DFT results

1. HfZr$_{2}$TiO$_{8}$ (Pm), neutral oxygen vacancy (site 5 of 8), pure-element reservoirs, 24-atom supercell: PBE formation energy 4.5 eV
2. KMo$_{3}$Se$_{3}$ (P6$_{3}$/m), neutral potassium vacancy, pure-element reservoirs, 28-atom supercell: PET-MAD-S 1.6+D3(BJ) (machine-learned potential) formation energy 2.8 eV
3. R8 Si (R-3), neutral silicon self-interstitial, pure-element reservoirs, 32-atom supercell: r²SCAN (remark: doubtful: it includes the strain energy of another functional's geometry) formation energy 3.0 eV
4. ordered SnS$_{1.5}$Te$_{0.5}$ (R-3m), neutral tellurium vacancy, pure-element reservoirs, 24-atom supercell: PBEsol formation energy 0.7 eV